First-principles data

crystal & symmetry & case & theory & electron band mass [m_0] \\
\hline
ordered In$_{0.4}$Al$_{0.6}$Sb & R3m, No. 160 & - & DFT (PBE) & 0.03 \\
Ga$_2$AlPAs$_2$ & P3m1, No. 156 & (11-20)-plane biaxial strain: +1.5% & DFT-LDA & 0.06 \\
HfGeSiN$_4$ & Pm, No. 6 & - & DFT (PBE) & 0.52 \\
Tl$_2$AuCuO$_2$ & C2/m, No. 12 & - & DFT (PBEsol) & 0.44 \\
ScAl3N4 & Cm & +2% biaxial strain in the (100) plane & DFT (PBE) & 0.30 \\
CdSn$_3$O$_4$ & P4mm, No. 99 & - & rev-vdW-DF2 & 0.95 \\
TaO2H & P4/mmm & - & revPBE & 0.50 \\
CdSnO2 & P4/nmm & - & DFT-LDA & 0.59 \\